Within r²SCAN+U, PdNiF6 in Fm-3m is found to have a Néel temperature TN of 75 K, a T_ord (mean field) of 102 K, a Curie–Weiss θ of -125 K, an energy width of the spin-wave spectrum of 29 meV and a maximum magnon velocity of 20 km/s. In the lab, PdNiF6 (LiSbF6 type, R-3) shows a Curie-Weiss temperature of 4 K.

Within r²SCAN, Ir3Y2Ge4 in Cmce is found to have a bare Drude plasma energy of 3.40 eV, an unscreened plasma energy (minimum over polarisation directions) of 3.10 eV, a lowest plasmon energy of 18.13 eV, a solar energy absorption of an opaque layer of 47 %, a visible light transmission (VLT) through a 10 nm film of 30 % and a width of the photon-energy range with hyperbolic dispersion of 0.00 eV.